First-principles data

Crystal; Symmetry; System; Method; Remark; Result
AlHf4C2Te; P-6m2, #187; (11-20) face, 6.7 Å thick; hybrid DFT (HSE06); -; density of states within about 0.2 eV of the Fermi level 0.419 states/eV per atom
Ti2HfSe; -; (110)-cut slab, roughly 10 angstroms thick, using the ordered phase's crystallographic axes, outermost titanium atoms replaced by vanadium; DFT (r2SCAN); -; "density of states within about 0.2 eV of the Fermi level 0.706 states/eV per atom; spin polarisation near the Fermi level 4.88 %; largest spin moment on one atom 2.422 μB"
AlIn8; I4/mmm, #139; (100) face, 5.1 Å thick; DFT (r2SCAN); -; density of states within about 0.2 eV of the Fermi level 0.566 states/eV per atom
Hf2O; Pnnm, #58; (001) face, 7.9 Å thick; vdW-DF-cx; -; density of states within about 0.2 eV of the Fermi level 0.667 states/eV per atom
Ru2Ir3Co2; C2/m; (100) surface, 13.0 Å film; DFT-PBEsol; -; "density of states within about 0.2 eV of the Fermi level 1.278 states/eV per atom; spin polarisation near the Fermi level -8.98 %; largest spin moment on one atom 1.653 μB"
CuGa2Te4; -; (101) film, about 10 Å thick (on the ordered crystal's own axes), with S for the outermost Te; hybrid DFT (HSE06); -; density of states within about 0.2 eV of the Fermi level 0.420 states/eV per atom
Au; R-3m, #166; (0001) face, 14.3 Å thick; r2SCAN+SOC; -; density of states within about 0.2 eV of the Fermi level 0.309 states/eV per atom
ZrScSe; P4/nmm, #129; (101) face, 10.4 Å thick; DFT (r2SCAN); -; density of states within about 0.2 eV of the Fermi level 0.992 states/eV per atom
AlGaAu2Ba; I-4m2, #119; -; DFT-PBEsol; -; density of states within about 0.2 eV of the Fermi level 0.593 states/eV per atom
Pt3Fe2Mo; P4/mmm, #123; -; OFR2; -; "density of states within about 0.2 eV of the Fermi level 0.621 states/eV per atom; spin polarisation near the Fermi level -19.71 %; largest spin moment on one atom 3.049 μB"
NbScGe; P4/nmm, #129; (001) face, 14.8 Å thick; DFT-PBEsol; -; density of states within about 0.2 eV of the Fermi level 0.899 states/eV per atom
Sn2MnY6; P-62m, #189; -; DFT (r2SCAN); -; "density of states within about 0.2 eV of the Fermi level 0.656 states/eV per atom; largest spin moment on one atom 4.121 μB"
Mg2Zn3Al2; C2/m; (110) surface, 11.1 Å film; DFT-PBEsol; -; density of states within about 0.2 eV of the Fermi level 0.362 states/eV per atom
AlCr4; -; (110)-cut slab, parent-cubic {310} orientation, thickness of about 9 Å, with replacement of the outermost chromium by vanadium; DFT (LDA); -; density of states within about 0.2 eV of the Fermi level 0.837 states/eV per atom
Fe2Co3; -; (0001) film, about 8 Å thick ({111} on the underlying cubic axes), with Pd for the outermost Co; DFT (LDA); -; "density of states within about 0.2 eV of the Fermi level 0.964 states/eV per atom; spin polarisation near the Fermi level -73.54 %; largest spin moment on one atom 2.772 μB"
AgLa2Sr; P4mm, #99; (110) face, 5.3 Å thick; v2-sregTM; -; density of states within about 0.2 eV of the Fermi level 1.137 states/eV per atom
SnNbTa; I4mm, #107; (100) face, 3.5 Å thick; HISS+SOC; doubtful; density of states within about 0.2 eV of the Fermi level 0.437 states/eV per atom
NaO3; Imm2, #44; (110) face, 13.4 Å thick; TM; doubtful: the cells may differ in a second way, such as a distortion that only some of them made, so their differences needn't come from the stated change; density of states within about 0.2 eV of the Fermi level 0.287 states/eV per atom
SnScSr; P4/nmm, #129; -; DFT (LDA); -; density of states within about 0.2 eV of the Fermi level 1.474 states/eV per atom
Sc3As2S; Immm, #71; (010) face, 8.0 Å thick; DFT (LDA); -; density of states within about 0.2 eV of the Fermi level 0.302 states/eV per atom
Ni5ZrB2; Immm, #71; (100) face, 6.7 Å thick; DFT (r2SCAN); -; density of states within about 0.2 eV of the Fermi level 0.551 states/eV per atom
AlSc5Mg4; P4/mmm, #123; (110) face, 5.0 Å thick; hybrid DFT (HSE06); -; density of states within about 0.2 eV of the Fermi level 0.884 states/eV per atom
PdRu3Zr2Si3; Amm2, #38; (110) face, 3.5 Å thick; r2SCAN+SOC; doubtful; density of states within about 0.2 eV of the Fermi level 0.649 states/eV per atom
WTi2VC4; -; (11-20) film, about 8 Å thick, with Hf for the outermost Ti; DFT (r2SCAN); -; density of states within about 0.2 eV of the Fermi level 0.318 states/eV per atom
YCa3; P4/nmm, #129; (101) face, 11.1 Å thick; DFT (LDA); -; density of states within about 0.2 eV of the Fermi level 1.528 states/eV per atom
LaSb2; P4/nmm, #129; (100) face, 4.5 Å thick; hybrid DFT (HSE06); doubtful; density of states within about 0.2 eV of the Fermi level 0.326 states/eV per atom
ZnTi6Te2; P-62m, #189; -; DFT (r2SCAN); -; density of states within about 0.2 eV of the Fermi level 0.677 states/eV per atom
AgZr4; I4/m, #87; (110) face, 15.1 Å thick; TM; -; density of states within about 0.2 eV of the Fermi level 1.265 states/eV per atom
Ir5Mo4V; P4/mmm, #123; (101) face, 10.8 Å thick; DFT (r2SCAN); -; density of states within about 0.2 eV of the Fermi level 0.845 states/eV per atom
Mo4V; C2/m, #12; -; rMGGAC; -; density of states within about 0.2 eV of the Fermi level 0.503 states/eV per atom
Al2Cu4Ag; I4/mmm, #139; (100) face, 4.5 Å thick; DFT-PBEsol; doubtful; density of states within about 0.2 eV of the Fermi level 0.440 states/eV per atom
Ag3Au2; R-3m, #166; -; DFT-PBEsol; -; density of states within about 0.2 eV of the Fermi level 0.265 states/eV per atom